Calculated properties

With mBEEF, we obtain for CdZn$_{3}$Se$_{2}$Te$_{2}$ in R3m, rhombohedral (remark: doubtful: it includes the strain energy of another functional's geometry) a heat of formation of -0.26 eV per atom.